Computed values

compound  case  functional  remark  relative energy of the initial state (zero: separated neutral site and H$_2$ gas molecule) [eV]  relative energy of the transition state (zero: separated neutral site and H$_2$ gas molecule) [eV]  ΔE$_{FS}$ vs. neutral site + H$_2$(g) [eV]
non-defect Ga-O bond near the interface of a-InGaZnO$_4$ covered by a-Al$_2$O$_3$  1.1 Å into the amorphous InGaZnO4 from interface 2, total charge 0, reaction: Ga-O + H2 → Ga-H + H-O  RPBE  one path at one site in one model; may include a change elsewhere in the stack; the bonds that change differ from those named; not checked against measurements  1.75  2.43  2.41
an O vacancy near the interface of amorphous HfO2 on amorphous SiO2  2.7 Å into the amorphous HfO2 from interface 1, total charge 0, reaction: the O vacancy + H2 → 2 H on its cations  r2SCAN  one path at one site in one model; not checked against measurements  1.28  1.40  -1.23